[PET-OMAD-S (machine-learned potential)] AgB [#194]: E_f = 0.41 eV/atom
[r²SCAN] Cl6CsRbSr2 [#38], -1% biaxial strain in the (001) plane: a = 10.71 Å, unit-cell edge length b = 4.285 Å, cell length c = 14.44 Å, volumetric mass density = 3.039 g/cm³, mean nearest-neighbour distance = 2.977 Å, shortest bond length from Sr to its first coordination sphere = 2.846 Å
[PBE] Fe2Si2Zr [#139], +2.4% biaxial strain in the (001) plane, other dimensions held: electronic DOS in a window of about ±0.2 eV centered on the Fermi energy = 0.669 states/eV per atom, energy relative to the unstrained structure = 18.66 meV/atom, average in-plane stress (σxx + σyy)/2 (tensile > 0) = 8.770 GPa
[r²SCAN] Mn2FeCo [Pmmm]: calculated VBM–CBM gap = 0.00 eV